Calculated properties

Q: What does r2SCAN with HSE06 band edges give for vanadium (V, which isn't a vacancy) on In's site in ZnInGaO4 in R3m (remark: less sure for a partly filled d or f shell; the host's gap may be too narrow; this method missed its lab check)?
A: The E(2+/+) - E_VBM is 1.40 eV, the E_CBM - E(2+/+) is 1.63 eV, the E(+/0) - E_VBM is 2.27 eV and the E_CBM - E(+/0) is 0.76 eV.